DFT results

| Crystal | Symmetry | Method | Result |
|---|---|---|---|
| orthorhombic Sc₂ZrN₃ | No. 71 | DFT-r2SCAN | Allen-Dynes logarithmic average frequency ωln calculated with the r2SCAN functional 44.9 meV; clean-limit London penetration depth (r2SCAN) 41 nm; intrinsic coherence length ξ0 from r²SCAN 3729 nm; electron–phonon coupling constant times mean square phonon energy in r2SCAN 891 meV² |
| tetragonal HgCd₂ | No. 139 | DFT-r2SCAN | Allen-Dynes logarithmic average frequency ωln calculated with the r2SCAN functional 4.6 meV; clean-limit London penetration depth (r2SCAN) 33 nm; intrinsic coherence length ξ0 from r²SCAN 609 nm; relative width of the superconducting gap distribution on the Fermi surface (r2SCAN functional) 49 %; electron–phonon coupling constant times mean square phonon energy in r2SCAN 32 meV² |
| HfTaC2 | R-3m | DFT-r2SCAN | Allen-Dynes logarithmic average frequency ωln calculated with the r2SCAN functional 27.9 meV; clean-limit London penetration depth (r2SCAN) 38 nm; intrinsic coherence length ξ0 from r²SCAN 200 nm; relative width of the superconducting gap distribution on the Fermi surface (r2SCAN functional) 31 %; electron–phonon coupling constant times mean square phonon energy in r2SCAN 1215 meV² |
| BaPdGe2 | Pmmn | DFT-r2SCAN | Allen-Dynes logarithmic average frequency ωln calculated with the r2SCAN functional 11.2 meV; clean-limit London penetration depth (r2SCAN) 59 nm; intrinsic coherence length ξ0 from r²SCAN 5921 nm; electron–phonon coupling constant times mean square phonon energy in r2SCAN 75 meV² |
| trigonal Zr₆ON | No. 163 | DFT-r2SCAN | Allen-Dynes logarithmic average frequency ωln calculated with the r2SCAN functional 21.1 meV; electron–phonon coupling constant times mean square phonon energy in r2SCAN 205 meV² |
| Nb5Sb4 | I4/m | DFT-r2SCAN | Allen-Dynes logarithmic average frequency ωln calculated with the r2SCAN functional 15.9 meV; clean-limit London penetration depth (r2SCAN) 83 nm; intrinsic coherence length ξ0 from r²SCAN 2679 nm; electron–phonon coupling constant times mean square phonon energy in r2SCAN 135 meV² |
| hexagonal YPdZn | No. 189 | DFT-r2SCAN | Allen-Dynes logarithmic average frequency ωln calculated with the r2SCAN functional 10.5 meV; clean-limit London penetration depth (r2SCAN) 67 nm; intrinsic coherence length ξ0 from r²SCAN 117 nm; relative width of the superconducting gap distribution on the Fermi surface (r2SCAN functional) 28 %; electron–phonon coupling constant times mean square phonon energy in r2SCAN 112 meV² |
| hexagonal LuBeGe | No. 187 | DFT-r2SCAN | Allen-Dynes logarithmic average frequency ωln calculated with the r2SCAN functional 23.4 meV; clean-limit London penetration depth (r2SCAN) 46 nm; intrinsic coherence length ξ0 from r²SCAN 6951 nm; electron–phonon coupling constant times mean square phonon energy in r2SCAN 332 meV² |
| rock salt zirconium nitride | - | DFT-r2SCAN | Allen-Dynes logarithmic average frequency ωln calculated with the r2SCAN functional 29.4 meV; clean-limit London penetration depth (r2SCAN) 30 nm; intrinsic coherence length ξ0 from r²SCAN 56 nm; relative width of the superconducting gap distribution on the Fermi surface (r2SCAN functional) 46 %; electron–phonon coupling constant times mean square phonon energy in r2SCAN 1221 meV² |
| rhombohedral TiVC₂ | No. 166 | DFT-r2SCAN | Allen-Dynes logarithmic average frequency ωln calculated with the r2SCAN functional 36.7 meV; clean-limit London penetration depth (r2SCAN) 51 nm; intrinsic coherence length ξ0 from r²SCAN 85 nm; relative width of the superconducting gap distribution on the Fermi surface (r2SCAN functional) 63 %; electron–phonon coupling constant times mean square phonon energy in r2SCAN 1271 meV² |
| rhombohedral Sn₄P₃ (tetratin triphosphide) | No. 166 | DFT-r2SCAN | Allen-Dynes logarithmic average frequency ωln calculated with the r2SCAN functional 15.7 meV; clean-limit London penetration depth (r2SCAN) 50 nm; intrinsic coherence length ξ0 from r²SCAN 1535 nm; electron–phonon coupling constant times mean square phonon energy in r2SCAN 181 meV² |
| tetragonal Cu₂TeBr | No. 122 | DFT-r2SCAN | Allen-Dynes logarithmic average frequency ωln calculated with the r2SCAN functional 6.6 meV; clean-limit London penetration depth (r2SCAN) 106 nm; intrinsic coherence length ξ0 from r²SCAN 49 nm; relative width of the superconducting gap distribution on the Fermi surface (r2SCAN functional) 23 %; electron–phonon coupling constant times mean square phonon energy in r2SCAN 95 meV² |
| monoclinic Dy₂Pd₂Ga | No. 15 | DFT-r2SCAN | Allen-Dynes logarithmic average frequency ωln calculated with the r2SCAN functional 9.9 meV; clean-limit London penetration depth (r2SCAN) 79 nm; intrinsic coherence length ξ0 from r²SCAN 543 nm; λ⟨ω²⟩ 67.7 meV² |
| NaCl-type tin arsenide | - | DFT-r2SCAN | Allen-Dynes logarithmic average frequency ωln calculated with the r2SCAN functional 13.6 meV; clean-limit London penetration depth (r2SCAN) 28 nm; intrinsic coherence length ξ0 from r²SCAN 833 nm; relative width of the superconducting gap distribution on the Fermi surface (r2SCAN functional) 27 %; electron–phonon coupling constant times mean square phonon energy in r2SCAN 115 meV² |
| rhombohedral BaCu₂Ga | No. 166 | DFT-r2SCAN | Allen-Dynes logarithmic average frequency ωln calculated with the r2SCAN functional 8.5 meV; clean-limit London penetration depth (r2SCAN) 47 nm; intrinsic coherence length ξ0 from r²SCAN 750 nm; electron–phonon coupling constant times mean square phonon energy in r2SCAN 63 meV² |
| monoclinic ScTi₄N₅ | No. 12 | DFT-r2SCAN | Allen-Dynes logarithmic average frequency ωln calculated with the r2SCAN functional 33.4 meV; clean-limit London penetration depth (r2SCAN) 47 nm; intrinsic coherence length ξ0 from r²SCAN 79 nm; relative width of the superconducting gap distribution on the Fermi surface (r2SCAN functional) 51 %; electron–phonon coupling constant times mean square phonon energy in r2SCAN 1057 meV² |
| NaPtGe3 | I4mm | DFT-r2SCAN | Allen-Dynes logarithmic average frequency ωln calculated with the r2SCAN functional 8.7 meV; clean-limit London penetration depth (r2SCAN) 56 nm; intrinsic coherence length ξ0 from r²SCAN 94 nm; relative width of the superconducting gap distribution on the Fermi surface (r2SCAN functional) 24 %; electron–phonon coupling constant times mean square phonon energy in r2SCAN 153 meV² |
| orthorhombic CaZn₂ | No. 74 | DFT-r2SCAN | Allen-Dynes logarithmic average frequency ωln calculated with the r2SCAN functional 12.4 meV; clean-limit London penetration depth (r2SCAN) 50 nm; intrinsic coherence length ξ0 from r²SCAN 4624 nm; electron–phonon coupling constant times mean square phonon energy in r2SCAN 82 meV² |
| orthorhombic ZrRuCu | No. 63 | DFT-r2SCAN | Allen-Dynes logarithmic average frequency ωln calculated with the r2SCAN functional 13.0 meV; clean-limit London penetration depth (r2SCAN) 53 nm; intrinsic coherence length ξ0 from r²SCAN 293 nm; relative width of the superconducting gap distribution on the Fermi surface (r2SCAN functional) 62 %; electron–phonon coupling constant times mean square phonon energy in r2SCAN 124 meV²; clean-limit depairing current density 12.1 MA/cm² |
| rhombohedral Hf₂TiN₂ | No. 166 | DFT-r2SCAN | Allen-Dynes logarithmic average frequency ωln calculated with the r2SCAN functional 25.7 meV; electron–phonon coupling constant times mean square phonon energy in r2SCAN 457 meV² |
| orthorhombic IrGe | No. 62 | DFT-r2SCAN | Allen-Dynes logarithmic average frequency ωln calculated with the r2SCAN functional 9.5 meV; clean-limit London penetration depth (r2SCAN) 52 nm; intrinsic coherence length ξ0 from r²SCAN 98 nm; relative width of the superconducting gap distribution on the Fermi surface (r2SCAN functional) 65 %; electron–phonon coupling constant times mean square phonon energy in r2SCAN 162 meV² |
| rhombohedral ScIn₂S₄ | No. 166 | DFT-r2SCAN | Allen-Dynes logarithmic average frequency ωln calculated with the r2SCAN functional 9.1 meV; clean-limit London penetration depth (r2SCAN) 129 nm; intrinsic coherence length ξ0 from r²SCAN 24 nm; relative width of the superconducting gap distribution on the Fermi surface (r2SCAN functional) 47 %; electron–phonon coupling constant times mean square phonon energy in r2SCAN 249 meV² |
| Mo2Si | P-31m | DFT-r2SCAN | Allen-Dynes logarithmic average frequency ωln calculated with the r2SCAN functional 15.0 meV; clean-limit London penetration depth (r2SCAN) 72 nm; intrinsic coherence length ξ0 from r²SCAN 2116 nm; electron–phonon coupling constant times mean square phonon energy in r2SCAN 188 meV² |
| orthorhombic HfWSi | No. 62 | DFT-r2SCAN | Allen-Dynes logarithmic average frequency ωln calculated with the r2SCAN functional 18.4 meV; electron–phonon coupling constant times mean square phonon energy in r2SCAN 172 meV² |